[r2SCAN+rVV10] Cs3Ag3P2 [R-3m]: formation energy from the elements = -0.41 eV/atom
[r2SCAN] PrNi2Sn2 [I4/mmm]: formation energy from the elements = -0.50 eV/atom